r²SCAN run on hcp Ru (11-22)[1-100] symmetric tilt grain boundary containing Mn, substitutional at a Ru site 2.3 Å from the GB plane, one solute per 0.95 nm² (remark: this method missed its lab check) finished: segregation energy from a substitutional site in bulk Ru (negative if bound) = -0.04 eV